The complex formed by a Cl-for-O substitution and a H interstitial defect (Cl_O–H_i) in alpha-aluminum(III) oxide (in its lowest form at each charge) was studied in HSE (remark: not checked against measurements), where its minimum eigenvalue of the elastic dipole tensor P(q = +2), electron chemical potential at the VBM (positive for a defect that expands the host) equals 14.7 eV, its elastic dipole tensor, middle principal component, q = +2, EF at VBM, positive if the defect expands the lattice equals 20.1 eV and its highest principal component of the elastic dipole tensor, P_max (charge state +2, Fermi level at the valence band maximum, positive for expansion of the host) equals 43.9 eV.
Within LC-ωPBE-D3(BJ)/SMD//B3LYP-D4, Si-Si oxidation by H2O2(aq) at SiH2-Si (edge of H-passivated Si10 cage, Si(100) cluster model) (3 further explicit waters, etchant at 1 mol/L, multistep oxidation) (remark: this method missed its lab check; a lower path may exist) is found to have a Gibbs free energy barrier at 25 °C (largest rise from the reactants or any preceding minimum) of 149.6 kJ mol⁻¹ and a log10 k (Eyring, per bond, k in s⁻¹, 25 °C, 1 M etchant) of -13.4.
Within ωB97X-D3(BJ), gaseous Rh(CO)(PH3)⁺ (singlet, cation of: carbonyl(phosphine)rhodium) (remark: a ground state's spin is unsure) is found to have a Hirshfeld charge of the rhodium atom of 0.45 e, a charge on the carbonyl ligand from Hirshfeld population analysis of 0.10 e and a q_Hirshfeld(PH3) of 0.46 e.
Within r²SCAN+rVV10, SiCl4 adsorption on AlN(10-10) bearing Al–OH and N–H terminations, one per top atom (coverage 1.08 per nm², intact) (remark: not checked against measurements; the surface is metastable, as it has a lower form; at best metastable, as a reacted form is lower in r2SCAN+rVV10) is found to have an Ead (negative values indicate attraction to the surface) of -0.62 eV.
The initial uptake of GeCl4 with no inhibitor on bare Si(100), with buckled dimers (p(2×2)) versus amorphous Si2N2O with 1.7 NH2, 3.4 OH and 3.4 NH per nm² (precursor at 10 Pa) was studied in transition-state theory on rev-vdW-DF2//r²SCAN+rVV10 (no better than guessing on published processes) (remark: this method missed its lab check on sticking probabilities; first steps on ideal surfaces, not a film's selectivity; one patch of a glass that a learned potential made; the slab has a lower form; this approach missed its lab check on selectivity; uptake on bare Si may be too low), where its log10 of the ratio of the uptake rate on bare Si to that on Si2N2O at 400 °C equals 4.4, its log10 of the ratio of the uptake rate on bare Si to that on Si2N2O at 500 °C equals 4.1 and its log10 of the ratio of the uptake rate on bare Si to that on Si2N2O at 600 °C equals 3.8.
Within rev-vdW-DF2//r²SCAN+rVV10, the etch reaction Ir(s) + 2 Hhfac(g) → Ir(hfac)2(g) + H2(g) of crystalline Ir (Fm-3m) (remark: only r2SCAN+rVV10 has a lab check's verdict) is found to have a net reaction energy per atom removed of 2.52 eV.
An O atom (bonded to 2 In and 1 Zn; to 3 In and 1 Zn without the defect; 3.54 Å from the defect) at interstitial H (charge +1; as a hydroxyl; nearest metals Zn at 2.4 Å, Ga at 2.5 Å, In at 2.8 Å, In at 2.9 Å and Zn at 2.9 Å) in InGaZnO4 (amorphous) was studied in r²SCAN (remark: such values missed their lab check; a learned potential made the glass; includes a lasting rearrangement of the glass), where its ¹⁷O quadrupole coupling constant (C_Q) equals 2.02 MHz and its η (EFG) equals 0.64.
Hf_i migration in CuAu-I ordered As2GaIn (an ordered alloy, path: the lowest for long-range travel within one plane, charge +2) was studied in r²SCAN (remark: a rival form or path lies close; not checked against measurements), where its migration volume (positive if pressure raises the barrier) equals -7.6 Å³, its rate of change of the diffusion barrier with equibiaxial tensile strain in the (001) plane equals 52 meV/%, its lowest slope of migration energy versus tensile strain among orientations, uniaxial stress along [100] (tetragonal axes) equals 13 meV/% and its maximum strain derivative of the migration barrier over orientations, for tensile strain under uniaxial stress along [100] of the tetragonal cell equals 38 meV/%.
extra O atom at an interstitial site near the amorphous Al2O3/amorphous InGaZn4O7 interface (2.3 Å into the amorphous Al2O3 from interface 2, bonded to 3 Al at charge 0, bonded to 3 Al at charge -2, Fermi level at the VBM of amorphous InGaZn4O7, against O2 molecules) was studied in HISS (remark: one site in one model; the defect moves or rebonds away from this site; not converged with the cell's size; not checked against measurements), where its formation energy of the defect with charge q = -1 equals 3.10 eV and its formation energy of the defect with charge q = -2 equals 5.02 eV.
Off-center H on Ni's site in orthorhombic dinickel silicide (Pnma) (the 4c Ni site whose nearest neighbor is Si at 2.32 Å) was studied in GGA-PBEsol (remark: not checked against measurements), where its formation energy relative to the most stable H site in the extreme Ni-rich limit, where a native defect has zero formation energy equals 1.44 eV, its formation energy relative to the most stable H site in the extreme Si-rich limit, where a native defect has zero formation energy equals 0.00 eV and its ΔEf relative to the most stable H site (midpoint chemical potentials) equals 0.36 eV.
the gas-phase dissociation C2F5CH2OH → CF3CF2CHOH + H (parent molecule: 2,2,3,3,3-pentafluoro-1-propanol) was studied in ωB97M-V//ωB97X-D3(BJ) (remark: not checked against measurements), where its bond dissociation energy (BDE) at 0 K equals 3.99 eV.
Within transition-state theory on optB88-vdW//r²SCAN+rVV10, the reaction CH3O3S* + H* → MeSO3H at a full inhibitor layer of methanesulfonic acid (bound by MeSO3H + OH* → CH3SO3* + H2O; 4.2 per nm²) on a-HfO2 (6.7 OH/nm²) (1.19 nm² cell) (remark: r2SCAN+rVV10 missed its lab check on layers' densities and losses; a higher saddle may lie on the way; one patch of a glass that a learned potential made; the loss may only thin the layer) is found to have a log10 of the site-normalised net rate (s⁻¹) at 150 °C, parallel reactions not considered of -6.6, a log10 of the site-normalised net rate (s⁻¹) at 250 °C, parallel reactions not considered of -1.7, a log10 of the site-normalised net rate (s⁻¹) at 350 °C, parallel reactions not considered of 1.5 and a log10 of the site-normalised net rate (s⁻¹) at 450 °C, parallel reactions not considered of 3.9.